Calculated properties

Task: estimate the r2SCAN+rVV10 result for an α-In2Se3-type monolayer of AlInSe2Te (Se-Al-Te-In-Se from the bottom) (the polar form is the one with its fourfold metal below, uniform polarization reversal at fixed lattice, at the transition state) (remark: not checked against measurements).
Answer: d(In–Te) for 4-fold coordinated In 2.74 angstrom